DFT results

Task: estimate the PBEsol+D3(BJ) result for BeCdSeTe [Pmm2] (remark: doubtful: it includes the strain energy of another functional's geometry).
Answer: E_mix (ref. Be₂SeTe and Cd₂SeTe, both P4̄m2) 57.39 meV per atom